- fluorinated silica glass (SiOF) at 7 at.% F (simulated as Si36F8O68), reaction Si-F + HF → Si-F + HF of one molecule with one Si-F bond, one site selected for low final-state energy, d(Si–F) = 1.59 Å, attacked Si with 1 F and 3 O neighbors, leaving F with 1 Si: PBE0-D3(BJ) on r²SCAN+rVV10 geometries (remark: not checked against measurements; the glass is a bond-switching model) relative energy ΔE of the reactant complex (free gas + empty glass = 0) -0.32 eV
- isolated slab with 6 metal-atom layers built from bulk ferroelectric Pca21 ZrO2 in the (100) orientation, polar axis along c, under +1.5% biaxial strain, clean surfaces: LDA on r²SCAN+rVV10 geometries (remark: not checked against measurements; it may have no barrier to the lower form; only metastable) E_surf (mean of both faces, relative to the equally strained crystal) 1.72 J/m^2, relative energy (unstrained monoclinic P21/c bulk taken as zero) 558.3 meV per cation, absolute electrostatic potential energy difference between the vacuum regions on either side of the slab 0.00 eV
- 1T-Nb2CS2 (P-3m1), r2SCAN structure: HSE06 + Boltzmann transport with a constant mean free path (remark: not checked against measurements; without dispersion, so weakly bound layers or chains may lie too far apart) transverse Lorentz-force magnetoresistance Δρ/ρ (mean over three axes, B × MFP = 100 T nm) 1.6 %, transverse Lorentz-force magnetoresistance Δρ/ρ (mean over three axes, B × MFP = 1000 T nm) 56 %, orbital Δρ_∥/ρ_0 averaged over three axes at Bℓ = 100 T·nm 1.2 %, orbital Δρ_∥/ρ_0 averaged over three axes at Bℓ = 1000 T·nm 18 %
- Al(CH3)3Cl* → Al(CH3)3* + Cl* on Al/Sc-terminated Al3Sc(111): optB88-vdW//rev-vdW-DF2 (remark: this method puts whole depositions too far uphill; an adsorbate has partly split) Δ_rE for separately adsorbed species -0.36 eV
- sinoite (Si2N2O), pair made of F incorporated on the O sublattice and F incorporated on the O sublattice, charge 0, C1 symmetry, atom: the defect's F with the shorter distance to its nearest Si, with 1 Si as neighbours: PBEsol at r²SCAN's lattice highest single-atom vibrational wavenumber with all other atoms frozen 459 cm-1
- gaseous IBr, name: iodine monobromide: ωB97M-V//ωB97X-D3(BJ) I 5p component of the MO hosting the attached electron after geometry relaxation of the anion 62 %, Br 4p component of the MO hosting the attached electron after geometry relaxation of the anion 36 %, RMS radius of the excess-electron orbital in the relaxed anion 2.2 Å
- fluorinated monoclinic HfO2(-111), with 18.3 F per nm², Cl atom (bonded to Si, and to Hf of the surface) of intact adsorbed SiMe3Cl, coverage 0.76 per nm²: r²SCAN ΔSCF on r²SCAN+rVV10 geometries (remark: its lab check passed, but had no case like this; the surface is metastable, as it has a lower form; a bond of the surface opens) Cl 2p3/2 binding energy (referenced to the vacuum level of the adsorbate-free surface, calibrated to one measured line) 206.80 eV
- Dy-doped, O-deficient tetragonal HfO2 (P42/nmc) with Dy on 18.8% of cation sites and compensating vacancies on 4.69% of O sites, σ = 0, single SQS configuration, Hf26Dy6O61: r²SCAN+rVV10 (remark: not checked against measurements; the tetragonal cell is distorted, and is tetragonal only on average; nearer to cubic than to tetragonal) direction-averaged optical permittivity 4.61
- Re (P6_3/mmc, no. 194), interstitial H, p(H2) = 1 bar, compound formation neglected: RPBE on rescaled r²SCAN geometries log10 of the hydrogen solubility (atoms per host atom) at 100 °C -7.2, log10 of the hydrogen solubility (atoms per host atom) at 400 °C -5.5, log10 of the hydrogen solubility (atoms per host atom) at 800 °C -4.7
- V_Ni on the Al/Ni-terminated (211) surface of CsCl-type NiAl, ideal bulk termination: PBEsol + transition-state theory with r²SCAN vibrations (remark: the same calculation in r2SCAN missed its lab check on pure metals' adatoms) log10 of the defect diffusion coefficient along [01-1] in cm²/s at 300 °C -16.4, log10 of the surface diffusion coefficient for mass transport times layer thickness, δD_s in cm³/s, at 100 °C along [01-1] for the stoichiometric crystal -34.3, log10 of the surface diffusion coefficient for mass transport times layer thickness, δD_s in cm³/s, at 300 °C along [01-1] for the stoichiometric crystal -25.7, log10 of the surface diffusion coefficient for mass transport times layer thickness, δD_s in cm³/s, at 400 °C along [01-1] for the stoichiometric crystal -23.3
- dipolar dissociation (DD) channel e⁻ + Nb(NH2)3 → [NH2]⁻ + [Nb(NH2)2]⁺ + e⁻ (gas phase): CCSD(T)//ωB97X-D3(BJ) (remark: not checked against measurements) thermochemical threshold at 0 K 9.58 eV
- dissociation of CHClI2 into CHI2 and Cl in the gas phase: ωB97M-V//ωB97X-D3(BJ) (remark: not checked against measurements) BDE at 0 K 3.15 eV
- ZnInGaO4 (R3m), K on In's site: r²SCAN with HSE06 band edges + a polaron self-interaction correction E_ZPL (electron capture, initial charge -1) 1.82 eV, relaxation energy for electron capture in charge state -1 0.89 eV, average phonon energy for electron capture in charge state -1 47 meV, lower bound on the HR factor for electron capture at charge -1 19.0, classical barrier for nonradiative electron capture in the -1 charge state 0.25 eV, full width at half maximum of the emission band at room temperature for electron capture at charge -1 0.57 eV
- dissociation of adsorbed CH3CH into adsorbed CH3C and H on Ru(0001): rev-vdW-DF2 (remark: this method missed its lab check) forward activation barrier from the adsorbed reactant 0.01 eV
- cleavage of adsorbed Ti(CH3)2 into adsorbed Ti(CH2)(CH3) and one H adatom on the Si-terminated (021) face of TiSi2 in the C49 structure (lattice constants ordered a < c < b): harmonic transition-state theory on rev-vdW-DF2 (remark: this method missed its lab check on barriers; the barrier may be far too high, as the path may not begin at the reactant's lowest pose) log10(k_rev/s⁻¹) at 300 °C, per site at unit coverages 4.3
- Ge, substitutional Ni dopant: DD-RSH-CAM (remark: an unsure finite-size correction; spin-orbit coupling matters here, and is left out; may be too deep; less sure for a partly filled d or f shell; this method missed its lab check) ε(0/1-) − E_v 0.25 eV, E_c − ε(0/1-) 0.46 eV; vs lab value: Ge (Fd-3m): defect level above the valence band 0.22 eV (for Ni, first acceptor level), defect level below the conduction band 0.3 eV (for Ni, acceptor, upper level)